Computed values

1. VSSe, two-dimensional structure, +1% biaxial strain in its plane: PET-OMat-S (machine-learned potential) (remark: without LO-TO splitting) top zone-centre optical mode 373 cm-1
2. LaLuAl2O6 (I-42m, #121), +2% uniaxial strain along [110], other dimensions held: GGA-PBEsol (remark: doubtful) harmonic average of the effective mass of holes over crystal directions 1.099 m0
3. Sn2GeC (P-4m2, #115), at 2 GPa: PBE+D3 D(E) averaged from about 0.2 eV below to about 0.2 eV above EF 0.178 states/eV per atom, ⟨vF⟩ 3.795 10⁵ m/s
4. tetragonal lanthanum dicarbide: GGA-PBEsol D(E) averaged from about 0.2 eV below to about 0.2 eV above EF 0.340 states/eV per atom, ⟨vF⟩ 7.398 10⁵ m/s, free-carrier plasma energy averaged over all directions 5.741 eV, intraband plasma energy for polarisation parallel to the basal plane 5.337 eV, free-carrier plasma energy in the c direction 6.474 eV, direction-averaged ρλ 12.41 10⁻¹⁶ Ω m²
5. InGa3P3Sb (Pmm2): PET-OMat-S (machine-learned potential) Hill-averaged shear modulus GH 34.21 GPa, Hill-averaged Young's modulus 86.06 GPa, Poisson's ratio from the Hill-averaged bulk and shear moduli 0.258, Vickers hardness (empirical model) 5.165 GPa, polycrystalline longitudinal sound velocity 4.758 km s⁻¹, transverse elastic wave velocity in the polycrystal 2.717 km s⁻¹
6. GePb7 (P-43m, #215): GGA-PBEsol formation energy from the elements 0.30 eV atom⁻¹
7. CO2 (P6222): rVV10 calculated energy gap 6.23 eV
8. Li2CeYSe4 (C2/m): MACE-MPA-0 (machine-learned potential) formation energy from the elements -1.65 eV atom⁻¹
9. Ga2PAs (P3m1), +1.5% biaxial strain in the (0001) plane: GFN1-xTB (tight binding) atomic volume 23.7 Å^3/atom
10. MgLi2SiS4 (Pmn2_1, #31): PET-OMat-S (machine-learned potential) (remark: without LO-TO splitting) top zone-centre optical mode 518 cm-1
11. Re3Mn3In2C2 (P4mm, #99): r²SCAN (remark: not the ground state; doubtful) atomic volume 13.9 Å^3/atom
12. GeTi2O6 (C2, #5): GGA-PBEsol average distance from the Ge site to its 4 nearest neighbors 1.749 Å
13. titanium dioxide (I-42d, #122), on the lattice of SnO2: r2SCANh calculated lowest direct bandgap 4.944 eV [experiment: unstrained TiO2 (anatase, I41/amd): smallest direct gap 3.5 eV]
14. La2AuAgAl6 (P4mm, #99), +2% uniaxial strain along [010], other dimensions held: GGA-PBE D(E) averaged from about 0.2 eV below to about 0.2 eV above EF 0.265 states/eV per atom
15. ZnCuSi (P-62m): WC D(E) averaged from about 0.2 eV below to about 0.2 eV above EF 0.395 states/eV per atom
16. CdHg5Te6 (P31m, #157): MACE-MPA-0 (machine-learned potential) (remark: without LO-TO splitting) top zone-centre optical mode 129 cm-1
17. strontium tungstate (I4_1/amd, #141): PET-MAD-S 1.6 (machine-learned potential) elastic stiffness constant C44 21.32 GPa, Poisson's ratio from the Hill-averaged bulk and shear moduli 0.343, polycrystalline longitudinal sound velocity 4.254 km s⁻¹, transverse elastic wave velocity in the polycrystal 2.079 km s⁻¹, ΘD (elastic) 270.7 K
18. WPtSi (Amm2, #38): revPBE D(E) averaged from about 0.4 eV below to about 0.4 eV above EF 0.563 states/eV per atom
19. Ga5AlP6 (Cm), -1% uniaxial strain along [010]: GGA-PBE first-shell P bond distance (max.) 2.386 Å, average transverse strain 0.217 %
20. Ru2FeNi (C2/m, #12), +1.2% biaxial strain in the (001) plane: GGA-PBEsol first-shell Fe bond distance (max.) 2.623 Å, lattice strain perpendicular to the (001) planes -1.061 %
21. Si3CO8 (C2): HSE03 calculated energy gap 7.58 eV
22. gamma′-TaCo3: GGA-PBE D(E) averaged from about 0.2 eV below to about 0.2 eV above EF 0.894 states/eV per atom, ⟨vF⟩ 2.661 10⁵ m/s
23. AgCuAl (C2/m, #12), +3% biaxial strain in the (001) plane, other dimensions held: r²SCAN D(E) averaged from about 0.2 eV below to about 0.2 eV above EF 0.237 states/eV per atom, avg. in-plane stress (+ = tension) 6.726 GPa
24. Cs2PbPBr (Cmmm, #65): PW91 calculated energy gap 0.00 eV